Calculations on the neutral W vacancy (site 1 of 2) in orthorhombic TiW3N4 (space group Imm2, no. 44) (supercell size: 32 atoms) with DFT (r2SCAN) yield an electronic density of states near the Fermi level (within about 0.4 eV) of 0.229 states/eV per atom.

Calculations on a substitutional Br impurity at the Te site (site 2 of 2) in orthorhombic Sc4GeTe3 (space group Cmmm, no. 65) (site fraction 1/12) with DFT (r2SCAN) yield an electronic density of states near the Fermi level (within about 0.4 eV) of 0.514 states/eV per atom.